Calculated properties

amorphous Al2O3 with 7.2 OH per nm², surface Al atom (bonded to 5 O, and to O of the adsorbate; 1.9 Å below the adsorbate-free surface's top heavy atom) beside intact adsorbed SiMe3(OEt), coverage 0.90 per nm² by PBEsol ΔSCF on r2SCAN+rVV10 geometries (remark: its lab check passed, but had no case like this; one small patch, and a learned potential made the glass; the surface is metastable, as it has a lower form) → core-level Al 2p3/2 binding-energy shift (relative to the substrate's own line) 0.73 eV